{"formula": "RuH(PF₂)₂* → RuH(PF₂)* + PF₂* on Ru(0001)", "xc": "harmonic transition-state theory on r²SCAN+rVV10//rev-vdW-DF2", "remark": "the same calculation in rev-vdW-DF2 missed its lab check on barriers; an earlier saddle may be higher", "log₁₀ of the forward rate constant k_f (s⁻¹) at 200 °C": 7.5, "log₁₀ of the forward rate constant k_f (s⁻¹) at 300 °C": 8.3, "log₁₀ of the forward rate constant k_f (s⁻¹) at 400 °C": 8.9, "base-10 logarithm of the per-site reverse rate constant in s⁻¹ at 300 °C and unit coverages": 7.9}
{"formula": "the reaction CH2NC* + O* → CHNC* + OH* on Mo(111)", "xc": "harmonic transition-state theory on optB88-vdW//rev-vdW-DF2", "remark": "the same calculation in rev-vdW-DF2 missed its lab check on barriers", "common logarithm of the rate constant of the forward reaction in s⁻¹ per site, at 200 °C and unit coverages": 2.6, "common logarithm of the rate constant of the forward reaction in s⁻¹ per site, at 300 °C and unit coverages": 4.4, "common logarithm of the rate constant of the forward reaction in s⁻¹ per site, at 400 °C and unit coverages": 5.7, "base-10 logarithm of the per-site reverse rate constant in s⁻¹ at 300 °C and unit coverages": 6.7}